rev-vdW-DF2 run on Ga2B2N3P [Pmm2, no. 25], under 2 GPa pressure (remark: doubtful) finished: directional harmonic mean hole mass ⟨1/m_h*⟩⁻¹ = 1.177 mₑ
r2SCAN meta-GGA run on cubic calcium stannate finished: softest optical mode frequency at q = 0 (negative if unstable) = -121.9 cm^-1